Crystal & Symmetry & Method & Remark & Mean distance from the Ca site to its first shell of neighbours [Å] \\
\hline
Ca3Al2In4 & C2/m & PBEsol & - & 3.353 \\
Ca4N4ClF & C2 & r2SCAN & - & 2.563 \\
ordered CaSb1.5As0.5P & P1 & HSE06 & doubtful: the result may have an error that comes from the set-up or the analysis & 3.487 \\
ordered Ca2AlGeAs0.5P0.5 & Pm & r2SCAN & - & 3.062 \\
Ca2ZnNSb & P21/m & PBEsol & - & 2.516 \\
Ca4Zn2N2AsP & Pm & HSE06 & - & 2.478 \\
calcium orthovanadate & C2 & PBEsol & - & 2.602 \\